Calculated properties

ScPt2Zn (P4/mmm, tetragonal) by PET-OMAD-S (machine-learned potential) → B0 158 GPa
Be2SSe (I-42d), at 10 GPa by r²SCAN → average volume per atom 14 Å³ per atom
Pt2Pd (I4/mmm) by r2SCAN+rVV10 → density of states within about 0.2 eV of the Fermi energy 1.810 states/eV per atom, average electron speed at the Fermi level 3.469 10⁵ m/s
Zr2In (I4/mmm, tetragonal) by LDA → formation energy -0.3 eV atom⁻¹
Ti2Mo2Pt (I4/mmm, tetragonal) by HSEsol → computed Eg 0.0 eV
ordered CdTe0.5Se0.5 (P-4m2, tetragonal) by PET-OMAD-S (machine-learned potential) → average volume per atom 31 Å³ per atom
orthorhombic PtSi (Pnma) by vdW-DF-C09 → density of states within about 0.2 eV of the Fermi energy 0.241 states/eV per atom
Ga7P5As2 (R3m) by DD-r2SCANH → computed Eg 2.0 eV